We ran hybrid DFT (HSE06) on TaAg<sub>3</sub>Se<sub>2</sub>Te<sub>2</sub> (Cmm2) and found that its theoretical direct band gap is 2.533 eV and its harmonic mean of the directional hole effective masses is 0.505 m₀.

Experimentally, ZnSiP2 (I-42d) has a band gap of 2.08 eV (300 K, pseudodirect, reflectance spectra). We ran hybrid DFT (HSE06) on ZnSiP2 (Cm) and found that its theoretical bandgap energy is 1.02 eV.

When GaIn<sub>4</sub>As<sub>5</sub> (Imm2) (uniaxial strain ε = -1% along [100]) is calculated with DFT (r2SCAN), the E(ε) − E(0) is 0.720 meV/atom and the uniaxial normal stress (compression negative) is -0.851 GPa.

We ran DFT (PBEsol) on Mo2CrMn3 (R-3m) (-0.5% biaxial strain in the (0001) plane) and found that its cell volume per atom is 12.1 Å^3/atom.

We ran DFT (r2SCAN) on Cu2CdPbS2Se2 (Fmm2) and found that its ρ is 5.860 g/cm3, its mean NN distance is 2.403 Å, its cell parameter a is 8.128 Å, its b lattice parameter is 8.175 Å, its length of lattice vector c is 11.41 Å and its average of the 4 shortest interatomic distances from the Pb site is 2.661 Å.

When Zn4AlGa3P4O4 (P1) is calculated with DFT (r2SCAN), the static dielectric constant κ is 12.1.

We ran DFT (r2SCAN) on NaScSTe (Cc) and found that its cell volume per atom is 25.8 Å^3/atom.

We ran DFT (r2SCAN) on V<sub>4</sub>NbTi (F-43m) and found that its density of states within about 0.2 eV of the Fermi energy is 1.911 states/eV per atom.